Relaxed structures from a DFT study of a free-standing (10-10) film of 4 cation layers cut from hexagonal (P-3m1) La2O3; indexed on a 3.9 × 3.9 × 6.1 Å cell, 2×1 cell, with 2 H2O taken up on each face per 48 Å² cell

They can include metastable forms, forms that only their symmetry keeps from distorting, and reference structures, such as a clean host or a free molecule. Many lattices were held, and may come from another functional. Learned potentials proposed many of the starting structures, and made any amorphous part.

A film (8 H, 16 La and 28 O atoms), relaxed in r2SCAN+rVV10:
52
Lattice="7.8549 0 0 0 6.0785 0 0 0 30.4" pbc="T T F"
H 1.869 3.81 7.005
H 5.889 3.57 7.123
O 1.893 4.503 7.67
O 5.966 4.215 7.831
H 7.011 1.798 8.454
H 2.755 1.994 8.537
O 0.001 1.481 8.799
O 3.621 2.25 8.879
La 0.003 5.102 9.014
La 3.892 4.697 9.067
O 2.046 5.949 10.327
O 5.762 5.968 10.317
O 0 3.931 11.042
La 3.925 1.5 11.201
O 3.939 3.872 11.199
La 0.009 1.576 11.25
La 5.897 4.608 12.343
O 1.948 2.18 12.377
O 5.919 2.177 12.367
La 1.964 4.604 12.359
O 0.008 6.07 13.431
O 3.921 0.005 13.455
La 1.972 1.497 14.629
La 5.887 1.498 14.622
O 1.968 3.945 14.672
O 5.89 3.944 14.657
O 0 2.134 15.73
O 3.932 2.135 15.745
La 3.935 4.581 15.779
La 7.85 4.581 15.772
O 5.901 6.074 16.946
O 1.96 0.009 16.971
La 0.005 1.475 18.042
O 0.02 3.899 18.025
O 3.904 3.902 18.035
La 3.926 1.47 18.058
O 5.884 2.207 19.203
La 1.959 4.503 19.152
La 5.898 4.579 19.201
O 1.968 2.148 19.36
O 4.061 0.11 20.084
O 7.778 0.129 20.074
La 5.932 1.382 21.334
La 1.966 0.976 21.388
O 6.201 3.83 21.524
O 1.968 4.597 21.603
H 7.068 4.085 21.865
H 2.813 4.28 21.947
O 3.858 1.863 22.571
O 0.076 1.578 22.731
H 3.934 2.507 23.279
H 0.1 2.271 23.395

A film (8 H, 16 La and 28 O atoms), relaxed in r2SCAN+rVV10:
52
Lattice="7.8549 0 0 0 6.0785 0 0 0 30" pbc="T T F"
H 2.064 3.805 6.99
H 5.9 3.572 7.106
O 2.039 4.503 7.651
O 5.821 4.218 7.812
H 4.768 1.804 8.43
H 1.177 1.996 8.517
O 3.925 1.484 8.778
O 0.309 2.251 8.856
La 0.041 4.7 9.046
La 3.928 5.105 8.994
O 1.886 5.952 10.306
O 6.022 5.975 10.3
O 3.933 3.933 11.02
La 0.007 1.503 11.179
La 3.925 1.579 11.23
O 7.848 3.875 11.176
O 5.87 2.183 12.35
La 1.97 4.607 12.337
La 5.891 4.613 12.324
O 1.984 2.183 12.356
O 0.012 0.004 13.431
O 3.925 6.075 13.404
La 1.963 1.498 14.608
La 5.9 1.501 14.599
O 5.897 3.952 14.643
O 1.971 3.948 14.652
O 0.001 2.132 15.715
O 3.936 2.128 15.706
La 0.005 4.582 15.757
La 3.936 4.579 15.759
O 1.967 0.015 16.964
O 5.9 6.07 16.957
La 0.006 1.475 18.04
La 3.924 1.476 18.036
O 0.014 3.88 17.999
O 3.928 3.886 17.999
La 5.908 4.525 19.134
La 1.974 4.545 19.167
O 1.965 2.192 19.332
O 5.887 2.177 19.307
O 3.914 0.104 19.993
O 7.835 0.069 19.991
La 5.889 1.036 21.316
La 1.955 1.098 21.35
O 5.899 4.637 21.624
O 2.054 4.731 21.642
H 5.01 4.398 21.922
H 1.27 4.347 22.053
O 7.839 2.199 22.229
H 7.458 3.08 22.362
O 3.949 1.916 22.468
H 3.845 2.703 23.01

A film (8 H, 16 La and 28 O atoms), relaxed in r2SCAN+rVV10:
52
Lattice="7.8549 0 0 0 6.0785 0 0 0 30.6" pbc="T T F"
H 1.854 3.813 7.015
H 5.872 3.577 7.133
O 1.878 4.507 7.68
O 5.95 4.222 7.841
H 6.994 1.805 8.459
H 2.739 2.001 8.547
O 7.839 1.488 8.804
O 3.605 2.256 8.889
La 7.842 5.108 9.023
La 3.876 4.704 9.078
O 2.029 5.955 10.336
O 5.747 5.975 10.328
O 7.838 3.937 11.051
La 3.909 1.506 11.209
O 3.923 3.879 11.209
La 7.847 1.582 11.256
O 1.931 2.184 12.382
O 5.902 2.184 12.375
La 1.946 4.608 12.368
La 5.881 4.614 12.355
O 7.847 0.004 13.44
O 3.905 0.013 13.467
La 1.952 1.499 14.634
La 5.871 1.503 14.626
O 1.947 3.944 14.676
O 5.876 3.948 14.667
O 3.914 2.144 15.75
O 7.835 2.138 15.744
La 3.914 4.584 15.791
La 7.837 4.581 15.793
O 1.949 6.078 16.952
O 5.876 6.071 16.954
La 3.913 1.467 18.042
La 7.84 1.465 18.04
O 3.918 3.916 18.06
O 7.847 3.914 18.057
O 1.961 2.163 19.233
O 5.89 2.163 19.232
La 1.943 4.538 19.214
La 5.871 4.538 19.213
O 3.91 0.125 20.12
O 7.838 0.122 20.118
La 1.851 1.301 21.366
La 5.777 1.302 21.366
O 1.654 3.759 21.532
O 5.577 3.758 21.53
H 0.87 4.037 22.018
H 4.792 4.037 22.016
O 3.82 1.441 22.789
O 7.748 1.441 22.788
H 3.803 1.981 23.584
H 7.73 1.978 23.585

A film (8 H, 16 La and 28 O atoms), relaxed in r2SCAN+rVV10:
52
Lattice="7.8549 0 0 0 6.0785 0 0 0 30.4" pbc="T T F"
H 2.073 3.806 7.009
H 5.908 3.566 7.127
O 2.049 4.501 7.673
O 5.83 4.212 7.834
H 4.787 1.796 8.457
H 1.187 1.992 8.54
O 3.942 1.479 8.801
O 0.32 2.248 8.88
La 3.939 5.1 9.016
La 0.05 4.696 9.069
O 1.896 5.949 10.329
O 6.035 5.966 10.318
O 3.94 3.93 11.044
La 0.016 1.5 11.202
O 0.003 3.871 11.2
La 3.932 1.575 11.252
La 5.9 4.608 12.345
O 1.992 2.179 12.379
O 5.878 2.176 12.368
La 1.979 4.603 12.361
O 3.932 6.076 13.43
O 0.019 6.077 13.459
La 1.973 1.497 14.631
La 5.905 1.498 14.624
O 1.98 3.945 14.673
O 5.9 3.943 14.658
O 0.009 2.14 15.737
O 3.942 2.129 15.74
La 0.006 4.585 15.772
La 3.946 4.578 15.782
O 5.909 6.074 16.947
O 1.968 0.009 16.972
La 0.013 1.477 18.046
O 0.029 3.902 18.029
O 3.913 3.9 18.033
La 3.935 1.469 18.057
O 5.892 2.208 19.204
La 1.968 4.503 19.153
La 5.907 4.58 19.202
O 1.977 2.149 19.361
O 4.07 0.111 20.083
O 7.786 0.131 20.078
La 5.94 1.383 21.335
La 1.974 0.978 21.389
O 6.209 3.831 21.524
O 1.979 4.599 21.604
H 7.076 4.087 21.865
H 2.825 4.283 21.947
O 3.865 1.864 22.572
O 0.084 1.582 22.731
H 3.941 2.506 23.282
H 0.109 2.28 23.391
